AlGaSSe2 [P1] by DFT (PBEsol) → volume per atom 27.1 A^3/atom
Bi2SbGaS6 [R3m, #160], at 1.5 gigapascals by rVV10 → volume per atom 23.7 A^3/atom